At the HSE06 on r2SCAN+rVV10 geometries level, antipolar orthorhombic Pbca Hf0.5Zr0.5O2 with a magnesium cation fraction of 3.12% and a compensating oxygen-vacancy concentration of 1.56% of O sites (stress-free, one quasi-random Zr16Hf15MgO63 cell) (remark: not checked against measurements) shows a highest occupied state relative to that of the ferroelectric Pca2_1 phase (anion alignment) of -0.11 eV and a ΔEC relative to the polar Pca21 phase (aligned at the anions) of 0.07 eV.
At the HSE06 on r2SCAN+rVV10 geometries level, non-polar orthorhombic (Pbcn) HfO2 with Ca on 3.12% of the cation sites, compensating vacancies on 1.56% of the O sites and uncompensated vacancies on 1.56% of the O sites (stress-free, one quasi-random Hf31CaO62 cell) (remark: not checked against measurements) shows a highest occupied state relative to that of the ferroelectric Pca2_1 phase (anion alignment) of -0.20 eV and a ΔEC relative to the polar Pca21 phase (aligned at the anions) of -0.37 eV.
According to HSE06 on r2SCAN+rVV10 geometries, antipolar orthorhombic (Pbca) Hf0.5Zr0.5O2 co-doped with 12.5 cat.% Gd and 12.5 cat.% Nb (stress-free, one quasi-random Hf12Zr12Gd4Nb4O64 cell) (remark: not checked against measurements; 4f levels left out) has a highest occupied state relative to that of the ferroelectric Pca2_1 phase (anion alignment) of -0.01 eV and a ΔEC relative to the polar Pca21 phase (aligned at the anions) of -0.17 eV.
At the HSE06 on r2SCAN+rVV10 geometries level, ZrO2 (T phase, P42/nmc symmetry) (stress-free) (remark: not checked against measurements) shows a highest occupied state relative to that of the ferroelectric Pca2_1 phase (anion alignment) of -0.22 eV and a ΔEC relative to the polar Pca21 phase (aligned at the anions) of -0.02 eV.
According to HSE06 on r2SCAN+rVV10 geometries, O-deficient, Sm-doped monoclinic Hf0.5Zr0.5O2 (P21/c), 18.8% of cation sites holding Sm and 4.69% of O sites empty for charge neutrality (stress-free, one quasi-random Hf13Zr13Sm6O61 cell) (remark: not checked against measurements; the polar phase is strongly distorted; a more distorted form of the stress-free polar phase is lower; 4f levels left out) has a highest occupied state relative to that of the ferroelectric Pca2_1 phase (anion alignment) of -0.05 eV and a ΔEC relative to the polar Pca21 phase (aligned at the anions) of -0.06 eV.
At the HSE06 on r2SCAN+rVV10 geometries level, P21/c ZrO2 co-doped with 12.5% Y and 6.25% Ti on the cation sublattice, charge-compensated by vacancies on 3.12% of O sites (stress-free, one quasi-random Zr26Y4Ti2O62 cell) (remark: not checked against measurements; the polar phase is strongly distorted) shows a highest occupied state relative to that of the ferroelectric Pca2_1 phase (anion alignment) of -0.04 eV and a ΔEC relative to the polar Pca21 phase (aligned at the anions) of 0.01 eV.
According to HSE06 on r2SCAN+rVV10 geometries, Be-doped Pbcn Hf0.5Zr0.5O2 (3.12 cat.% Be) with compensating O vacancies on 1.56% of O sites (stress-free, one quasi-random Zr16Hf15BeO63 cell) (remark: not checked against measurements) has a highest occupied state relative to that of the ferroelectric Pca2_1 phase (anion alignment) of -0.24 eV and a ΔEC relative to the polar Pca21 phase (aligned at the anions) of 0.03 eV.
According to HSE06 on r2SCAN+rVV10 geometries, antipolar orthorhombic Hf0.5Zr0.5O2 (Pbca) with 12.5 cat.% Y, 6.25 cat.% Ge and charge-compensating oxygen vacancies (3.12% of O sites) (stress-free, one quasi-random Hf13Zr13Y4Ge2O62 cell) (remark: not checked against measurements) has a highest occupied state relative to that of the ferroelectric Pca2_1 phase (anion alignment) of -0.07 eV and a ΔEC relative to the polar Pca21 phase (aligned at the anions) of -0.15 eV.
At the HSE06 on r2SCAN+rVV10 geometries level, monoclinic (P21/c) HfO2 with Gd on 3.12% of the cation sites and Ta on 3.12% of the cation sites (stress-free, one quasi-random Hf30GdTaO64 cell) (remark: not checked against measurements; 4f levels left out) shows a highest occupied state relative to that of the ferroelectric Pca2_1 phase (anion alignment) of 0.02 eV and a ΔEC relative to the polar Pca21 phase (aligned at the anions) of -0.07 eV.
At the HSE06 on r2SCAN+rVV10 geometries level, the tetragonal polymorph of Hf0.5Zr0.5O2 (P42/nmc) with cerium replacing 9.38% of the host cations (stress-free, one quasi-random Zr15Hf14Ce3O64 cell) (remark: not checked against measurements) shows a highest occupied state relative to that of the ferroelectric Pca2_1 phase (anion alignment) of -0.19 eV and a ΔEC relative to the polar Pca21 phase (aligned at the anions) of -0.02 eV.
According to HSE06 on r2SCAN+rVV10 geometries, antipolar orthorhombic Pbca Hf0.5Zr0.5O2 with a gallium cation fraction of 6.25% and a compensating oxygen-vacancy concentration of 1.56% of O sites (stress-free, one quasi-random Hf15Zr15Ga2O63 cell) (remark: not checked against measurements) has a highest occupied state relative to that of the ferroelectric Pca2_1 phase (anion alignment) of 0.00 eV and a ΔEC relative to the polar Pca21 phase (aligned at the anions) of 0.11 eV.
At the HSE06 on r2SCAN+rVV10 geometries level, antipolar orthorhombic (Pbca) HfO2 with Y on 6.25% of the cation sites and Ta on 6.25% of the cation sites (stress-free, one quasi-random Hf28Y2Ta2O64 cell) (remark: not checked against measurements) shows a highest occupied state relative to that of the ferroelectric Pca2_1 phase (anion alignment) of -0.12 eV and a ΔEC relative to the polar Pca21 phase (aligned at the anions) of -0.10 eV.
According to HSE06 on r2SCAN+rVV10 geometries, antipolar orthorhombic (Pbca) ZrO2 with Y on 6.25% of the cation sites and compensating vacancies on 1.56% of the O sites, with the dopants filling adjacent cation planes in turn, normal to the polar phase's b axis (stress-free, Zr30Y2O63 cell) (remark: not checked against measurements) has a highest occupied state relative to that of the ferroelectric Pca2_1 phase (anion alignment) of -0.13 eV and a ΔEC relative to the polar Pca21 phase (aligned at the anions) of 0.03 eV.
According to HSE06 on r2SCAN+rVV10 geometries, the nonpolar orthorhombic Pbcn polymorph of HfO2 in which Nb occupies 12.5% of the metal positions and N occupies 6.25% of the anion positions (stress-free, one quasi-random Hf28Nb4O60N4 cell) (remark: not checked against measurements) has a highest occupied state relative to that of the ferroelectric Pca2_1 phase (anion alignment) of -0.15 eV and a ΔEC relative to the polar Pca21 phase (aligned at the anions) of 0.40 eV.
At the HSE06 on r2SCAN+rVV10 geometries level, O-deficient, Lu-doped monoclinic Hf0.5Zr0.5O2 (P21/c), 6.25% of cation sites holding Lu and 1.56% of O sites empty for charge neutrality (stress-free, one quasi-random Hf15Zr15Lu2O63 cell) (remark: not checked against measurements) shows a highest occupied state relative to that of the ferroelectric Pca2_1 phase (anion alignment) of 0.03 eV and a ΔEC relative to the polar Pca21 phase (aligned at the anions) of 0.06 eV.
At the HSE06 on r2SCAN+rVV10 geometries level, antipolar orthorhombic Hf0.5Zr0.5O2 (Pbca) with 3.12 cat.% La, 3.12 cat.% Y and charge-compensating oxygen vacancies (1.56% of O sites) (stress-free, one quasi-random Hf15Zr15LaYO63 cell) (remark: not checked against measurements) shows a highest occupied state relative to that of the ferroelectric Pca2_1 phase (anion alignment) of -0.09 eV and a ΔEC relative to the polar Pca21 phase (aligned at the anions) of 0.25 eV.
According to HSE06 on r2SCAN+rVV10 geometries, tetragonal (P42/nmc) HfO2 with W on 12.5% of the cation sites and compensating vacancies on 6.25% of the cation sites (stress-free, one quasi-random Hf26W4O64 cell) (remark: not checked against measurements; the tetragonal cell is distorted, and is tetragonal only on average) has a highest occupied state relative to that of the ferroelectric Pca2_1 phase (anion alignment) of -0.10 eV and a ΔEC relative to the polar Pca21 phase (aligned at the anions) of -0.37 eV.
According to HSE06 on r2SCAN+rVV10 geometries, Pbcn HfO2 doped with V on 12.5% of cation sites, charge-compensated by vacancies on 3.12% of cation sites (stress-free, one quasi-random Hf27V4O64 cell) (remark: not checked against measurements) has a highest occupied state relative to that of the ferroelectric Pca2_1 phase (anion alignment) of -0.18 eV and a ΔEC relative to the polar Pca21 phase (aligned at the anions) of 0.00 eV.
According to HSE06 on r2SCAN+rVV10 geometries, t-phase Hf0.5Zr0.5O2 (space group P42/nmc) with 6.25 cation% Ga and 6.25 cation% Ta (stress-free, one quasi-random Hf14Zr14Ga2Ta2O64 cell) (remark: not checked against measurements) has a highest occupied state relative to that of the ferroelectric Pca2_1 phase (anion alignment) of -0.09 eV and a ΔEC relative to the polar Pca21 phase (aligned at the anions) of -0.06 eV.
According to HSE06 on r2SCAN+rVV10 geometries, P42/nmc tetragonal Hf0.5Zr0.5O2, Lu on 18.8% of cation sites, compensating O vacancies on 4.69% of O sites (stress-free, one quasi-random Hf13Zr13Lu6O61 cell) (remark: not checked against measurements; the polar phase is strongly distorted; nearer to cubic than to tetragonal) has a highest occupied state relative to that of the ferroelectric Pca2_1 phase (anion alignment) of 0.00 eV and a ΔEC relative to the polar Pca21 phase (aligned at the anions) of 0.62 eV.
At the HSE06 on r2SCAN+rVV10 geometries level, P42/nmc tetragonal ZrO2, In on 6.25% of cation sites, compensating O vacancies on 1.56% of O sites (stress-free, one quasi-random Zr30In2O63 cell) (remark: not checked against measurements) shows a highest occupied state relative to that of the ferroelectric Pca2_1 phase (anion alignment) of -0.13 eV and a ΔEC relative to the polar Pca21 phase (aligned at the anions) of 0.15 eV.
At the HSE06 on r2SCAN+rVV10 geometries level, antipolar orthorhombic (Pbca) Hf0.5Zr0.5O2 with uncompensated vacancies on 3.12% of the O sites (stress-free, one quasi-random Hf16Zr16O62 cell) (remark: not checked against measurements) shows a highest occupied state relative to that of the ferroelectric Pca2_1 phase (anion alignment) of -0.03 eV and a ΔEC relative to the polar Pca21 phase (aligned at the anions) of 0.04 eV.
According to HSE06 on r2SCAN+rVV10 geometries, P42/nmc tetragonal HfO2, Be on 9.38% of cation sites, compensating O vacancies on 4.69% of O sites (stress-free, one quasi-random Hf29Be3O61 cell) (remark: not checked against measurements; the polar phase is strongly distorted; a more distorted form of the stress-free polar phase is lower; the tetragonal cell is distorted, and is tetragonal only on average) has a highest occupied state relative to that of the ferroelectric Pca2_1 phase (anion alignment) of -0.05 eV and a ΔEC relative to the polar Pca21 phase (aligned at the anions) of 0.16 eV.
According to HSE06 on r2SCAN+rVV10 geometries, antipolar orthorhombic Pbca ZrO2 with a samarium cation fraction of 6.25% and a compensating oxygen-vacancy concentration of 1.56% of O sites (stress-free, one quasi-random Zr30Sm2O63 cell) (remark: not checked against measurements; 4f levels left out) has a highest occupied state relative to that of the ferroelectric Pca2_1 phase (anion alignment) of -0.09 eV and a ΔEC relative to the polar Pca21 phase (aligned at the anions) of 0.03 eV.
According to HSE06 on r2SCAN+rVV10 geometries, tetragonal (P42/nmc) HfO2 with Sb on 18.8% of the cation sites and compensating vacancies on 4.69% of the O sites (stress-free, one quasi-random Hf26Sb6O61 cell) (remark: not checked against measurements; the tetragonal cell is distorted, and is tetragonal only on average) has a highest occupied state relative to that of the ferroelectric Pca2_1 phase (anion alignment) of -0.19 eV and a ΔEC relative to the polar Pca21 phase (aligned at the anions) of 0.61 eV.
According to HSE06 on r2SCAN+rVV10 geometries, O-deficient, Cd-doped monoclinic ZrO2 (P21/c), 6.25% of cation sites holding Cd and 3.12% of O sites empty for charge neutrality (stress-free, one quasi-random Zr30Cd2O62 cell) (remark: not checked against measurements) has a highest occupied state relative to that of the ferroelectric Pca2_1 phase (anion alignment) of 0.00 eV and a ΔEC relative to the polar Pca21 phase (aligned at the anions) of 0.13 eV.
According to HSE06 on r2SCAN+rVV10 geometries, antipolar orthorhombic (Pbca) Hf0.5Zr0.5O2 with Ga on 12.5% of the cation sites and Nb on 12.5% of the cation sites (stress-free, one quasi-random Hf12Zr12Ga4Nb4O64 cell) (remark: not checked against measurements) has a highest occupied state relative to that of the ferroelectric Pca2_1 phase (anion alignment) of -0.11 eV and a ΔEC relative to the polar Pca21 phase (aligned at the anions) of -0.12 eV.
According to HSE06 on r2SCAN+rVV10 geometries, Cd-doped Pbcn HfO2 (3.12 cat.% Cd) with compensating O vacancies on 1.56% of O sites (stress-free, one quasi-random Hf31CdO63 cell) (remark: not checked against measurements) has a highest occupied state relative to that of the ferroelectric Pca2_1 phase (anion alignment) of -0.10 eV and a ΔEC relative to the polar Pca21 phase (aligned at the anions) of -0.16 eV.
According to HSE06 on r2SCAN+rVV10 geometries, Sc-doped t-Hf0.5Zr0.5O2 (P42/nmc) with 6.25% cation substitution, 1.56% charge-compensating and 1.56% uncompensated O vacancies per O site (stress-free, one quasi-random Hf15Zr15Sc2O62 cell) (remark: not checked against measurements) has a highest occupied state relative to that of the ferroelectric Pca2_1 phase (anion alignment) of 0.48 eV and a ΔEC relative to the polar Pca21 phase (aligned at the anions) of 0.51 eV.
At the HSE06 on r2SCAN+rVV10 geometries level, Lu/Ta co-doped orthorhombic Pbcn Hf0.5Zr0.5O2 with 6.25% Lu and 6.25% Ta on the cation sites (stress-free, one quasi-random Hf14Zr14Lu2Ta2O64 cell) (remark: not checked against measurements) shows a highest occupied state relative to that of the ferroelectric Pca2_1 phase (anion alignment) of -0.37 eV and a ΔEC relative to the polar Pca21 phase (aligned at the anions) of 0.12 eV.
At the HSE06 on r2SCAN+rVV10 geometries level, orthorhombic antipolar Hf0.5Zr0.5O2 (space group No. 61, Pbca) containing tellurium on 12.5% of its cation sites (stress-free, one quasi-random Hf14Zr14Te4O64 cell) (remark: not checked against measurements) shows a highest occupied state relative to that of the ferroelectric Pca2_1 phase (anion alignment) of 0.05 eV and a ΔEC relative to the polar Pca21 phase (aligned at the anions) of -0.11 eV.
According to HSE06 on r2SCAN+rVV10 geometries, the tetragonal polymorph of Hf0.5Zr0.5O2 (P42/nmc) with carbon replacing 3.12% of the host cations (stress-free, one quasi-random Zr16Hf15CO64 cell) (remark: not checked against measurements; the tetragonal cell is distorted, and is tetragonal only on average) has a highest occupied state relative to that of the ferroelectric Pca2_1 phase (anion alignment) of -0.17 eV and a ΔEC relative to the polar Pca21 phase (aligned at the anions) of 0.31 eV.